| crystal | system | method | magnetic moment of the Co impurity [μ_B] |
|---|---|---|---|
| Co at the Σ3 (111)[1-10] symmetric tilt grain boundary (coherent twin) in fcc Rh | substituting for Rh, 5.33 solute atoms per nm² | LDA | 1.57 |